DFT results

Within PBEsol ΔSCF on HSE06 geometries, an O atom (bonded to 1 Si at 1.80 Å and 2 Hf at 2.03 to 2.12 Å; 3.4 Å from the defect's centre; at the interface) at an O vacancy (charge -2; 3.4 Å into the monoclinic HfO2 from the interface) in a stack of monoclinic HfO₂(001)/amorphous SiO₂ stack (remark: atoms' shifts narrowly missed their lab check; one small model of the interface) is found to have an O 1s BE shift vs. the mean BE inside defect-free m-HfO₂ of -0.63 eV, an initial-state component of the O 1s CLS vs. the mean line in the interior of pristine m-HfO₂ of -0.80 eV and a total minus initial-state O 1s binding-energy shift, both referenced to the average inside monoclinic HfO₂ without the defect of 0.17 eV.

An O atom (in C9H21O3Ti; bonded to C and Ti, and to Ti of the surface; one of 3 alike) of the adsorbed product of the step Ti(OiPr)4 → Ti(OiPr)3* + OiPr* on pristine TiN (100) facet (θ = 0.86 nm⁻²) was studied in PBEsol ΔSCF on r2SCAN+rVV10 geometries (remark: not checked against measurements; not fully relaxed in its magnetic state; the product may have lower forms; the hole is probably overscreened in this small cell), where its core-level O 1s binding-energy shift (relative to O bonded to C and Ti in gaseous Ti(OiPr)4, after adding the adsorbate-free surface's work function) equals -1.17 eV.

An O atom (bonded to C and Si, and to Si of the surface) of intact adsorbed Si(OEt)4 on dried amorphous SiO₂ surface with strained, exposed Si and a free OH density of 1.4 nm⁻² (θ = 0.69 nm⁻²) was studied in r2SCAN ΔSCF on r2SCAN+rVV10 geometries (remark: not checked against measurements; one small patch, and a learned potential made the glass; the surface is metastable, as it has a lower form; at best metastable, as a reacted form is lower), where its ΔE_B(O 1s) relative to O bound to C and Si in gaseous Si(OC₂H₅)₄ equals 2.28 eV, its initial-state part of the O 1s shift (relative to O bonded to C and Si in gaseous Si(OEt)4) equals 3.27 eV and its final-state (screening) part of the O 1s shift (relative to O bonded to C and Si in gaseous Si(OEt)4) equals -0.99 eV.

Within r2SCAN ΔSCF, an O atom (neighbours Zn at 1.98 Å (which has 4 O), Zn at 2.09 Å (4 O), In at 2.10 Å (4 O), Zn at 2.13 Å (3 O); 2.38 Å from the defect) at an O vacancy with one H 2.5 Å away (charge -1; as H on metal; the missing O was bonded to 1 In and 3 Zn; the metals nearest to the vacant site are In at 1.6 Å, Zn at 1.8 Å, Zn at 1.8 Å, Zn at 2.1 Å and In at 3.4 Å) in amorphous indium-zinc oxide (1:2 In:Zn) (remark: not checked against measurements; a learned potential made the glass; it may ionize in a larger cell; metals trap two of the electrons, and in HSE06 such forms are almost never as stable as charge +1; without the cell's charged background, about 0.2 eV higher per unit of positive charge) is found to have a XPS chemical shift ΔE_b of the O 1s level relative to its mean in the defect-free film of 0.06 eV.

Within r2SCAN ΔSCF on HSE06 geometries, an O atom (bonded to 1 Al at 1.82 Å, 1 Ga at 1.89 Å and 1 In at 2.08 Å; bonded to the added Al; 3.3 Å into the amorphous InGaZn4O7 from the interface) at Al on Zn's site with added H (charge +2; 3.6 Å into the amorphous InGaZn4O7 from the interface) in a stack of a-HfO₂/a-InGaZn₄O₇ stack (remark: atoms' shifts narrowly missed their lab check; one small model of the interface) is found to have an O 1s BE shift (reference: mean peak position inside the amorphous InGaZn₄O₇, defect absent) of 1.25 eV.

An O atom (in C2H3O; bonded to C, and to 3 Ta of the surface) of reacted acetic acid (split into C2H3O (on Ta), O (on Ta) and H (on Ta)) on bare θ-TaN(0001), ending in Ta (θ = 1.12 nm⁻²) was studied in PBEsol ΔSCF on r2SCAN+rVV10 geometries (remark: not checked against measurements; the surface is metastable, as it has a lower form; other products may be lower), where its O 1s binding energy shift relative to O bonded to C in gas-phase AcOH (work function of the adsorbate-free surface added) equals -0.63 eV.

An O atom (bonded to 3 Al at 1.73 to 1.94 Å; 2.1 Å from the defect's centre; 2.4 Å into the amorphous Al2O3 from the interface) at an O vacancy (charge +2; 1.9 Å into the amorphous Al2O3 from the interface) in a stack of a-Al₂O₃/bixbyite In₂O₃(001) was studied in r2SCAN ΔSCF on HSE06 geometries (remark: atoms' shifts narrowly missed their lab check; one small model of the interface; includes a wider rearrangement of the stack; includes this model's interface dipole), where its core-level O 1s binding-energy shift (relative to the mean line inside the bixbyite In2O3 without the defect) equals 1.56 eV.

An O atom (bonded to 4 Hf at 2.11 to 2.83 Å; 4.6 Å from the defect's centre; 5.9 Å into the amorphous HfO2 from the interface) at an O vacancy (charge +2; 5.1 Å into the amorphous HfO2 from the interface) in a stack of a-HfO₂/a-Al₂O₃ stack was studied in HSE06 ΔSCF (remark: atoms' shifts narrowly missed their lab check; one small model of the interface; includes a wider rearrangement of the stack), where its ΔE_B(O 1s) relative to the same atom in the defect-free system equals 0.37 eV.

Within LAK ΔSCF on r2SCAN geometries, the O atom (of those within 4 Å) whose 1s level changes most at an O vacancy holding one H (charge -1; with two electrons trapped on metals) in amorphous 2:1:2 indium-gallium-zinc oxide (remark: not checked against measurements; a learned potential made the glass; without the cell's charged background, about 0.2 eV higher per unit of positive charge; most sites may ionize in a larger cell; some sites aren't minima in HSE06; some sites include a lasting rearrangement of the glass; most sites are probably less stable than at charge +1) is found to have a mean O 1s binding energy of 25 sites minus that of all O atoms in the defect-free film of -0.15 eV, an O 1s BE shift vs. the defect-free film's O mean (lowest of 25 sites) of -0.94 eV, a highest O 1s core-level shift among 25 sites, relative to the mean O 1s binding energy of the defect-free film of 1.06 eV, a ΔBE(O 1s) vs. the defect-free film's O mean, avg. of the 3 sites bonded to 3 In + 1 Zn of 0.41 eV, a mean O 1s binding energy of the 3 sites bound to 1 In, 1 Ga and 1 Zn minus that of all O atoms in the defect-free film of -0.27 eV and a ΔBE(O 1s) vs. the defect-free film's O mean, avg. of the 3 sites bonded to 1 In + 2 Zn of -0.54 eV.

An O atom (of a hydroxyl; neighbours In at 2.12 Å (which has 5 O), In at 2.25 Å (6 O), In at 2.44 Å (6 O); H at 1.042 Å; 1.04 Å from the defect) at interstitial H (charge +1; as a hydroxyl; nearest metals In at 2.6 Å, In at 2.6 Å, In at 2.7 Å, In at 2.7 Å and In at 2.8 Å) in amorphous In-Ga-Zn oxide (In:Ga:Zn = 5:1:3) was studied in LAK ΔSCF on r2SCAN geometries (remark: a learned potential made the glass; without the cell's charged background, about 0.2 eV higher per unit of positive charge), where its XPS chemical shift ΔE_b of the O 1s level relative to its mean in the defect-free film equals 1.11 eV.

An O atom (bonded to 3 Al at 1.79 to 1.94 Å; 6.4 Å from the defect's centre; 2.8 Å into the amorphous Al2O3 from the interface) at an O vacancy with added 2 H (charge 0; 0.2 Å into the Si from the interface) in a stack of Al2O3 on Si(001) was studied in r2SCAN ΔSCF on HSE06 geometries (remark: atoms' shifts narrowly missed their lab check; one small model of the interface; includes a wider rearrangement of the stack), where its O 1s BE shift (reference: mean peak position inside the amorphous Al₂O₃, defect absent) equals -0.42 eV.

Within r2SCAN ΔSCF, a Nb–vacancy defect pair (Nb_{Hf}–V_{Hf}) in monoclinic HfO₂ (charge -3, atom: O with 2 Hf at 1.93 to 2.00 Å, 2.1 Å from the defect) (remark: such values missed their lab check) is found to have an O 1s BE shift referenced to the same crystallographic site in the pristine host of -1.62 eV, an O 1s core-level shift with respect to the site-averaged pristine bulk value of -1.87 eV, an initial-state contribution to the O 1s core-level shift relative to the same site in the perfect crystal of -1.49 eV and a final-state relaxation contribution to the O 1s BE shift from the perfect-lattice value at the same site of -0.13 eV.

An O atom (bonded to 2 Si at 1.65 to 1.66 Å with an angle of 160°; 2.7 Å from the defect's centre; 2.4 Å into the amorphous SiO2 from the Si0.75Ge0.25/SiO2 interface at the channel's upper face) at a Si dangling bond (backed by one Ge, one O and one Si) with added OH (charge 0; 0.2 Å into the amorphous SiO2 from the Si0.75Ge0.25/SiO2 interface at the channel's upper face) in a stack of HfO2/SiO2 on Si0.75Ge0.25(001) strained to Si was studied in HSE06 ΔSCF (remark: atoms' shifts narrowly missed their lab check; one small model of the interface; the alloy is an ordered stand-in), where its O 1s CLS vs. the average BE in the interior of the defect-free a-SiO₂ layer atop the channel equals 0.31 eV.

An O atom (bonded to 1 Si at 1.73 Å, 1 Zr at 2.14 Å and 1 Hf at 2.14 Å; 5.4 Å from the defect's centre; 0.3 Å into the amorphous SiO2 from the interface) at interstitial H (charge -1; 0.4 Å into the amorphous SiO2 from the interface) in a stack of amorphous SiO₂ with an orthorhombic Hf₀.₅Zr₀.₅O₂(100) overlayer was studied in HSE06 ΔSCF (remark: atoms' shifts narrowly missed their lab check; one small model of the interface; the alloy is an ordered stand-in), where its ΔE_B(O 1s) relative to the same atom in the defect-free system equals -0.21 eV.

Within LAK ΔSCF on r2SCAN geometries, an O atom (neighbours In at 2.11 Å (which has 6 O), In at 2.14 Å (5 O), In at 2.15 Å (6 O), In at 2.25 Å (6 O)) in a-In₂O₃ (sample 6, generated by quenching, no defect introduced) (remark: not checked against measurements; a learned potential made the glass) is found to have a XPS chemical shift ΔE_b of the O 1s level relative to its mean in the defect-free film of 0.44 eV.

Within LAK ΔSCF on r2SCAN geometries, an O atom (of a hydroxyl; neighbours Zn at 2.18 Å (which has 6 O), In at 2.20 Å (3 O), In at 2.28 Å (6 O); H at 1.001 Å; 1.0 Å from the defect) at interstitial H (charge -1; as a hydroxyl; nearest metals Zn at 2.2 Å, In at 2.4 Å, In at 2.6 Å, In at 2.8 Å and Ga at 3.3 Å) in amorphous 2:3:1 indium-gallium-zinc oxide (remark: a learned potential made the glass; metals trap two of the electrons, and in HSE06 such forms are almost never as stable as charge +1; without the cell's charged background, about 0.2 eV higher per unit of positive charge) is found to have a XPS chemical shift ΔE_b of the O 1s level relative to its mean in the defect-free film of 0.93 eV.

Within HSE06 ΔSCF, an O atom (bonded to 2 Si at 1.62 to 1.69 Å with an angle of 140°; 3.4 Å from the defect's centre; 1.0 Å into the amorphous SiO2 from the Si/SiO2 interface at the channel's upper face) at a Si dangling bond (backed by three Si) (charge -1; 0.2 Å into the Si from the Si/SiO2 interface at the channel's upper face) in a stack of Hf0.5Zr0.5O2/SiO2 on Si(001) (remark: atoms' shifts narrowly missed their lab check; one small model of the interface) is found to have a ΔE_B(O 1s) relative to the same atom in the defect-free system of -0.55 eV.

Within r2SCAN ΔSCF, an O atom (neighbours Ga at 1.75 Å (which has 4 O), Zn at 1.90 Å (4 O), In at 2.16 Å (4 O); 3.3 Å from the defect) at an O vacancy with one H 2.5 Å away (charge -1; as H on metal; the missing O was bonded to 2 In and 2 Zn; the metals nearest to the vacant site are In at 1.7 Å, Zn at 1.8 Å, In at 2.1 Å, Zn at 2.3 Å and Ga at 3.4 Å) in amorphous InGaZnO4 of low density (5.24 g/cm³) (remark: not checked against measurements; a learned potential made the glass; it may ionize in a larger cell; metals trap two of the electrons, and in HSE06 such forms are almost never as stable as charge +1; without the cell's charged background, about 0.2 eV higher per unit of positive charge) is found to have a XPS chemical shift ΔE_b of the O 1s level relative to its mean in the defect-free film of -0.47 eV.

An O atom (neighbours Ga at 1.86 Å (which has 4 O), Zn at 1.93 Å (4 O), Zn at 2.10 Å (4 O), Ga at 2.14 Å (3 O); 2.77 Å from the defect) at an O vacancy holding one H (charge -1; as H on metal; the missing O was bonded to 3 Ga; nearest metals Ga at 1.5 Å, Ga at 1.9 Å, Ga at 2.0 Å, Zn at 2.5 Å and Zn at 3.4 Å) in amorphous Ga-Zn oxide (Ga:Zn = 1:2) was studied in HSE06 ΔSCF on r2SCAN geometries (remark: not checked against measurements; a learned potential made the glass; it may ionize in a larger cell; metals trap two of the electrons, and in HSE06 such forms are almost never as stable as charge +1; without the cell's charged background, about 0.2 eV higher per unit of positive charge), where its XPS chemical shift ΔE_b of the O 1s level relative to its mean in the defect-free film equals -0.46 eV.

An O atom (bonded to 3 Si at 1.75 to 1.85 Å; 0.1 Å from the defect's centre; 0.3 Å into the amorphous Si4O5N2 from the interface) at an N vacancy (charge +1; 0.4 Å into the amorphous Si4O5N2 from the interface) in a stack of Si4O5N2 on Si(001) was studied in r2SCAN ΔSCF on HSE06 geometries (remark: atoms' shifts narrowly missed their lab check; one small model of the interface; atoms move off their sites), where its O 1s BE shift (reference: mean peak position inside the amorphous Si₄O₅N₂, defect absent) equals 1.27 eV.

An O atom (bonded to 4 Hf at 2.08 to 2.41 Å; 4.6 Å from the defect's centre; 5.2 Å into the amorphous HfO2 from the other interface) at an O vacancy (charge +2; 4.2 Å into the amorphous HfO2 from the interface) in a stack of non-crystalline HfO₂ on top of a single WS₂ monolayer was studied in PBEsol ΔSCF on HSE06+D3(BJ) geometries (remark: atoms' shifts narrowly missed their lab check; one small model of the interface), where its O 1s BE shift (reference: mean peak position inside the amorphous HfO₂, defect absent) equals 0.71 eV, its initial-state (IS) core-level shift ΔE_IS of O 1s, with the mean binding energy inside the defect-free amorphous HfO₂ taken as zero equals 0.80 eV and its final-state term in ΔE_B(O 1s), taking the interior mean of the defect-free amorphous HfO₂ as zero equals -0.09 eV.

A N–Sc defect pair (N_{O}–Sc_{Hf}) in ZrHfO₄ in Pc, monoclinic (polar orthorhombic phase, Hf and Zr in alternate (001) planes, charge +2, on the O site with 2 Hf at 2.04 to 2.13 Å and 1 Zr at 2.17 Å, atom: O with 1 N at 1.47 Å, 1 Sc at 2.12 Å, 1 Zr at 2.31 Å and 1 Hf at 2.64 Å, 1.5 Å from the defect) was studied in r2SCAN ΔSCF (remark: such values missed their lab check), where its O 1s BE shift referenced to the same crystallographic site in the pristine host equals 2.23 eV, its O 1s core-level shift with respect to the site-averaged pristine bulk value equals 2.01 eV, its initial-state contribution to the O 1s core-level shift relative to the same site in the perfect crystal equals 2.22 eV and its final-state relaxation contribution to the O 1s BE shift from the perfect-lattice value at the same site equals 0.01 eV.

Within HSE06 ΔSCF, an O atom (bonded to 2 Al at 1.80 to 1.97 Å, 1 Ga at 1.89 Å and 1 Zn at 2.19 Å; 4.6 Å from the defect's centre; 0.4 Å into the amorphous Al2O3 from the interface) at an O vacancy (charge +2; 1.4 Å into the amorphous InGaZn4O7 from the interface) in a stack of a-Al₂O₃/a-InGaZn₄O₇ stack (remark: atoms' shifts narrowly missed their lab check; one small model of the interface) is found to have an O 1s BE shift (reference: mean peak position inside the amorphous Al₂O₃, defect absent) of 1.51 eV.

An O atom (neighbours Ga at 1.84 Å (which has 4 O), Ga at 1.84 Å (4 O), Zn at 2.06 Å (4 O); 2.35 Å from the defect) at an O vacancy (charge +2; the missing O was bonded to 3 Ga and 1 Zn; nearest metals Zn at 2.3 Å, Ga at 2.4 Å, Ga at 2.5 Å, Ga at 2.6 Å and Ga at 3.2 Å) in amorphous gallium-zinc oxide (5:1 Ga:Zn) was studied in HSE06 ΔSCF on r2SCAN geometries (remark: not checked against measurements; a learned potential made the glass; includes a lasting rearrangement of the glass; without the cell's charged background, about 0.2 eV higher per unit of positive charge), where its XPS chemical shift ΔE_b of the O 1s level relative to its mean in the defect-free film equals 0.25 eV.